Calculated properties

formula & symmetry & system & method & remark & result \\
\hline
heavily doped SiGe (F-43m) with 3.12% substitution of Si by V ([V] = 7.3×10²⁰ cm⁻³) & - & ordered alloy, periodic array of neutral dopants, at the undoped r2SCAN lattice, no spin-orbit coupling & LAK on r²SCAN geometries & not checked against measurements & Ec(L) − E_CBM in the undoped host 0.451 eV; change with doping in the height of the L valley above the conduction band edge 0.008 eV \\
As_Si at the CSL interface between B20-type CoSi(001) and Ti(0001) & - & substituting on the most open Si site, one solute atom per 1.15 nm², matched at 6:15 surface cells, rotated by 0°, Ti strained by 3.4% and -0.5% & r2SCAN & not checked against measurements; an idealized interface, with no sites tried inside the Ti; the partner has distorted; r2SCAN probably overstates its magnetism; a lower structure may exist; a lower, rearranged form isn't counted; may not be fully relaxed; the host has moments that may be an artifact; the interface was relaxed in a higher electronic state & energy change on moving the solute from a substitutional site in bulk CoSi to the segregation site -1.00 eV \\
monoclinic HfO2 & P21/c & Cu_i-Ba_Hf pair, charge -1, atom: Cu with 4 O at 1.96 to 2.09 Å and 3 Hf at 2.50 to 2.80 Å, part of the defect & PBEsol ΔSCF on r²SCAN geometries & such values missed their lab check, which had only other elements & Cu 2p core-level binding energy shift relative to substitutional Cu on the Hf site in charge state -3 2.52 eV \\
InP & - & Va_P-Se_P pair, charge +1, spin 1/2, about C1 symmetry, nucleus: In with 3 P at 2.56 to 2.62 Å and 1 In at 3.29 Å, 4.1 Å from the atom with the most spin & HSE06 & this charge is never the stable one; the isotropic part lacks core polarization & ¹¹⁵In HFC tensor principal value closest to zero 1424 MHz; indium-115 hyperfine tensor eigenvalue with the second-largest absolute value 1432 MHz; largest-magnitude principal value of the ¹¹⁵In hyperfine tensor 1594 MHz \\
Cr atom adsorbed on the surface of a freestanding 1T-SnS2 monolayer & - & - & r²SCAN+rVV10 & the adatom has sunk in, nearly as a split interstitial; such values missed their lab check & (+/0) level relative to the valence band maximum 1.05 eV; (+/0) level's depth below the conduction band minimum 0.90 eV; charge-state transition energy E(+1/0) on the absolute vacuum scale -6.06 eV \\
amorphous SiO2 surface model (OH coverage = 4.1 nm⁻²) & - & band of the bend of OH bonded to Si (mixed with the motion of the slab's own bonds; the 3rd highest in wavenumber of 3 such; one mode per cell) at the reacting site before the step O-H* + Si(nPr)(OMe)3 → O-Si(nPr)(OMe)2* + MeOH, 1.5 nm² cell & r²SCAN+rVV10 & one small patch, and a learned potential made the glass; less sure, as it couples to atoms that were held & participation of the named motion in the band 70 % \\
the reaction Ru(PhEt)(chd)* → Ru(chd)* + PhEt* on Ru(0001) precovered with 3.8 NH per nm² & - & 1.59 nm² cell, PhEt: ethylbenzene, chd: 1,3-cyclohexadiene & RPBE//rev-vdW-DF2 & any barrier to entering the layer is left out & saddle-point energy with respect to the gaseous reactant 2.42 eV \\
α-quartz GeO2 & P3121 & H_i, net spin 1 μB at charge 0 and 0 μB at charge -1 & HISS & one charge is never the lowest (negative U); this method missed its lab check & (0/-) level relative to the valence band maximum 5.22 eV; (0/-) level's depth below the conduction band minimum 1.69 eV \\
Hf & P63/mmc & substitutional Co solute on the Hf site at the (0001) deformation fault (I2) & r2SCAN & - & distance between cobalt and its closest atom, for Co on the site nearest the fault plane 3.104 Å; dNN(Co) far from the fault 2.721 Å; relaxation volume Ω_rel in the bulk-like region distant from the fault -9.1 Å³ \\
Mo(110) (clean surface) & - & ordered monolayer of the carboxylic acid C12H22O2 (R-COOH → RCOO* + ½ H2, R = undec-10-enyl), 4.09 molecules per nm², 2 per cell & rev-vdW-DF2 & this kind of calculation missed its lab check; a carboxylate has bent over, and binds through its carbon too & SAM thickness (uncoated surface's top atom to molecules' top atom, H atoms excluded) 12.1 Å \\
Si–O bond cleavage in Si(OSiH3)(OH)2-OSiH3 (a cluster model of SiO2) by F⁻ in aqueous solution & - & no further explicit waters, etchant at 1 mol/L, associative path & B3LYP-D4/C-PCM & this method missed its lab check; with so few waters the barrier may be far off & ΔG at 25 °C from the lower to the upper of the two points defining the ωB97M-V barrier 41.6 kJ mol⁻¹ \\
otherwise H-terminated 4H-SiC(11-20) & - & reaction SiH3CH3(g) → SiH2CH3* + H* (dissociative adsorption; SiH2CH3 goes to the C atom and H to the Si atom) at two bonded surface atoms (bare Si and bare C), 1.07 nm² cell & r²SCAN+rVV10 & not checked against measurements & reactant Ead (negative for exothermic adsorption) -0.60 eV; E_rxn of the product vs. separated reactants -2.73 eV \\
amorphous In-Zn oxide (In:Zn = 2:1) & - & In atom (neighbours O at 2.03, 2.10 and 2.14 Å; nearest metal In at 3.08 Å; 2.28 Å from the defect) with the most spin in its sphere at an O vacancy holding one H (charge 0; as H on metal; the missing O was bonded to 3 In; nearest metals In at 1.8 Å, In at 2.3 Å, In at 2.3 Å, Zn at 3.1 Å and In at 3.5 Å) & HSE06 on r²SCAN geometries & a learned potential made the glass; it may ionize in a larger cell; this form is never the stable one in HSE06 & s-projected atomic spin population (PAW sphere) 0.087 electrons; p-projected spin density integrated over the atomic PAW sphere 0.063 electrons; local d spin magnetization in the PAW sphere 0.007 electrons \\
HF/HCl cleavage of the Si-O bond in Si(OH)F2-OH in water & - & 3 further explicit waters, etchant at 1 mol/L, its parts already together, associative path & ωB97M-V/C-PCM//B3LYP-D4 & this method missed its lab check & ΔG of the product complex vs. separated reactants (25 °C) 1.1 kJ mol⁻¹ \\
amorphous indium gallium zinc oxide with an atomic ratio of In:Ga:Zn = 2:3:1 & - & O atom (bonded to 1 In and 2 Ga; 2.72 Å from the defect) at an O vacancy holding two H (charge 0; as two H on metals; the missing O was bonded to 2 In and 2 Ga; nearest metals Ga at 2.2 Å, In at 2.3 Å, In at 2.4 Å, Ga at 2.5 Å and In at 3.4 Å) & HSE06 on r²SCAN geometries & such values missed their lab check; a learned potential made the glass & electric quadrupole coupling constant C_Q of the O-17 nucleus -4.70 MHz \\
O interstitial (O_i) near the interface, o-Hf0.5Zr0.5O2(100) on a-SiO2 & - & 0.5 Å into the amorphous SiO2 from interface 2, bonded to 1 O + 1 Zr at charge 0, bonded to 1 Hf + 1 Si + 1 Zr at charge -2, Fermi level at the VBM of orthorhombic Hf0.5Zr0.5O2, against O2 molecules & r2SCAN & one site in one model; not checked against measurements & defect formation energy in charge state 0 1.89 eV; defect formation energy in charge state -2 3.64 eV \\
W & Pm-3n & P migration by the interstitial mechanism, at the highest saddle for diffusion in three dimensions, P next to 5 W & r2SCAN & rough, from a coarse k-mesh & V_rel 17.4 Å³ \\
gas-phase abstraction from SiH3N(CH3)2 by atomic fluorine to form SiH3N(CH2)(CH3) and HF & - & - & r²SCAN-D4//ωB97X-D3(BJ) & - & enthalpy of reaction at 298 K -190.5 kJ mol⁻¹ \\
amorphous indium gallium zinc oxide with an atomic ratio of In:Ga:Zn = 3:1:1 & - & In atom (bonded to 5 O; 2.36 Å from the defect) at an O vacancy holding two H (charge +2; as one H on metal and a hydroxyl; the missing O was bonded to 3 In and 1 Zn; nearest metals In at 2.1 Å, In at 2.2 Å, Zn at 2.7 Å, In at 2.7 Å and Zn at 2.9 Å) & r2SCAN & such values missed their lab check, which had only other elements; a learned potential made the glass & ¹¹⁵In C_Q -277 MHz; quadrupole asymmetry parameter η 0.40 \\
amorphous Ga-Zn oxide (Ga:Zn = 1:5) & - & Zn atom (bonded to 4 O at 1.94 to 2.23 Å), defect-free, quenched sample 3 & r²SCAN with semicore states & such values missed their lab check; a learned potential made the glass & ⁶⁷Zn quadrupole coupling constant (C_Q) 22.2 MHz \\
6-fold site of α-AlF3(01-12) & - & reaction Al(NMe2)2* + F* + Ga(NMe2)3(g) → Al(NMe2)3* + GaF(NMe2)2(g) at a top Al atom (originally bonded to 6 F), 1.92 nm² cell & HSE06-D3(BJ)//r²SCAN+rVV10 & not checked against measurements; a state may be metastable & ΔE of ligand uptake 0.32 eV \\
lone Zr adatom at a square-microfaceted A step on Ir(111) & - & - & RPBE & the same calculation in r2SCAN+rVV10 missed its lab check on metal adatoms & adsorption energy at the base of the step, with respect to an isolated atom (negative means binding) -8.443 eV \\
MoN & Pnma & dissolved Pd, rich limits set by the pure elements or spontaneous vacancies, ignoring other compounds & optB86b-vdW on r²SCAN geometries & the same calculation in r2SCAN missed its lab check; the perfect host can distort, which makes this less sure; this route is in doubt & activation energy for Mo-vacancy-mediated diffusion at equilibrium under Mo-rich conditions, referenced to the most stable site 3.62 eV; equilibrium activation energy for diffusion by the Mo vacancy mechanism, relative to its most stable site (N-rich limit) 2.54 eV \\
hydrogen-terminated silicon (110) with one Si-H bond per top-layer atom & - & etch step (*Si)(*SiH)2SiH + F2(g) → (*Si)(*SiH)2SiF + HF(g) (F2 replacing H), 1.25 nm² cell & r²SCAN+rVV10 & this method missed its lab check on barriers; a lower path may exist; for an etchant aimed at that atom, though a free one may go elsewhere; no saddle was found; the molecule's second half may instead land elsewhere or escape & overall energy barrier (largest increase from any state to a subsequent one, including desorption) 0.13 eV \\
NbAl3 & I4/mmm & D022 structure, in biaxial tension in (110), equal strains in the plane, free along its normal & RPBE & - & in-plane Cauchy stress (σ1 + σ2)/2 under 0.8% biaxial strain 2.39 GPa; in-plane Cauchy stress (σ1 + σ2)/2 under 2% biaxial strain 5.66 GPa; in-plane Cauchy stress (σ1 + σ2)/2 under 4% biaxial strain 10.2 GPa; in-plane Cauchy stress (σ1 + σ2)/2 under 6% biaxial strain 13.9 GPa; in-plane Cauchy stress (σ1 + σ2)/2 under 8% biaxial strain 16.6 GPa; in-plane Cauchy stress (σ1 + σ2)/2 under 10% biaxial strain 18.8 GPa \\
TiC & Fm-3m & diffusion of interstitial nitrogen, at rest N takes a site of C and pushes that atom out, under 1 bar of N2, as if the solution stayed dilute and no compound formed & r²SCAN + harmonic transition-state theory & not checked against measurements; the lowest interstitial has a host atom off its site, which may take a high barrier to reach; in the undisturbed crystal it would dissolve less, bind to vacancies much more strongly and perhaps move faster & log₁₀[Φ/(atoms m⁻¹ s⁻¹)] at 100 °C -38.3; log₁₀[Φ/(atoms m⁻¹ s⁻¹)] at 400 °C -13.2; log₁₀[Φ/(atoms m⁻¹ s⁻¹)] at 800 °C -1.5 \\
Cl_O defect in a-In-Zn-O (In/Zn = 5/1) & - & - & HSE06 & a learned potential made the glass; not checked against measurements; some sites trap no further electrons; some of its traps are shallow in r2SCAN, and may ionise in a larger cell & spread (1σ) of the +1/-1 defect transition level over sites 0.42 eV \\
monoclinic ZrO2 & - & Si_Zr-Si_Zr pair, charge -1, spin 1/2, about C1 symmetry, nucleus: Zr with 7 O at 2.07 to 2.26 Å, 3.37 Å from the atom with the most spin & DD-PBE0 on HSE06 geometries & not checked against measurements; this charge is never the stable one & e²qQ/h (⁹¹Zr) -18.2 MHz \\
ordered Hf0.5Zr0.5O2 & Pc & Sc_Hf-F_O pair, polar orthorhombic phase, Hf and Zr in alternate (001) planes, charge -1, spin 1/2, on the O site with 2 Hf and 1 Zr at a mean 2.11 Å, about C1 symmetry & r²SCAN on HSE06 geometries & - & total spin-up minus spin-down population of the F atoms 0.01 electrons; total spin-up minus spin-down population of the Hf atoms 0.13 electrons; total spin-up minus spin-down population of the O atoms 0.29 electrons; total spin-up minus spin-down population of the Sc atoms 0.00 electrons; total spin-up minus spin-down population of the Zr atoms 0.57 electrons \\
bilayer of GaSe-type GaInSe2 (Se-In-Ga-Se from the bottom) on SnSe2 in AbC AbbA stacking & - & sites lettered from the bottom, anions in capitals, strained to a common lattice & LDA & not checked against measurements & interlayer distance between facing atomic planes 2.828 Å; electrostatic potential step Δφ across the slab (vacuum above minus below) 338.5 mV; ω_shear (rigid layers) 17.3 1/cm; rigid-layer breathing mode frequency 26.4 1/cm \\
Ga vacancy near the Al2O3/In0.5Ga0.5As(110) interface & - & 1.0 Å into the In0.5Ga0.5As from interface 1, the upper (110) face of In0.5Ga0.5As against Al2O3, at a site bonded to 3 As + 1 O & TASK & one site in one model; a metastable level in HSE06; the defect moves or rebonds away from this site; includes a wider rearrangement of the stack; not converged with the cell's size; the same calculation in HSE06 missed its lab check & ε(+1/0) − E_VBM, In0.5Ga0.5As 0.34 eV \\
tetragonal (P42/nmc) HfO2 supercell with 12.5 Y atoms per 100 cation sites and 3.12 compensating vacancies per 100 O sites, with the dopants filling consecutive cation planes stacked along [001] of the polar phase & - & stress-free, Hf28Y4O62 cell & r2SCAN & the same calculation in r2SCAN+rVV10 missed its lab check; a more distorted form of the stress-free polar phase is lower; the tetragonal cell is distorted, and is tetragonal only on average & relative energy with respect to the ferroelectric Pca2_1 phase -25.1 meV per formula unit \\